DFT results

At the transition-state theory on rev-vdW-DF2//r²SCAN+rVV10 (no better than guessing on published processes) level, the initial uptake of MoO2Cl2 after the inhibitor 3-hexyne (100 Pa; a full layer wherever it stays) on clean Pt(111) vs. amorphous HfO2 with 6.7 OH/nm² (precursor partial pressure 10 Pa) (remark: this method missed its lab check on sticking probabilities; first steps on ideal surfaces, not a film's selectivity; one patch of a glass that a learned potential made; the limits are for a further step that takes 1 s or no time; this approach missed its lab check on selectivity; uptake on Pt(111) is rough) shows a minimum log10 ratio of the uptake rate on Pt(111) to that on HfO2 at 250 °C of -30.2, a minimum log10 ratio of the uptake rate on Pt(111) to that on HfO2 at 400 °C of -27.2, a minimum log10 ratio of the uptake rate on Pt(111) to that on HfO2 at 550 °C of -25.0, a log10(uptake rate on Pt(111) / uptake rate on HfO2) at 250 °C, upper limit of -21.2, a log10(uptake rate on Pt(111) / uptake rate on HfO2) at 400 °C, upper limit of -17.4 and a log10(uptake rate on Pt(111) / uptake rate on HfO2) at 550 °C, upper limit of -14.6.